First-principles data

CsHP2O6 (C2) by r²SCAN → magnetic moment 0.0 μB per atom
LiMg5NiCrO8 (Immm) by r2SCAN+rVV10 → magnetic moment 0.3 μB per atom
SrBe2F6 (#140) by GGA-PBE → magnetic moment 0.0 μB per atom
RhIrO4 (#113) by r²SCAN (remark: the magnetic order is undecided) → magnetic moment 0.0 μB per atom
NaBaUTe3 (#12) by GGA-PBE → magnetic moment 0.0 μB per atom
FeTi2O6 (#136) by r2SCAN+U → magnetic moment 0.0 μB per atom
inverse spinel Co2SnO4 (#74) by r²SCAN → magnetic moment 0.0 μB per atom
Na4CuNi3O8 (#12) by r2SCAN+U (remark: the magnetic order is undecided) → magnetic moment 0.0 μB per atom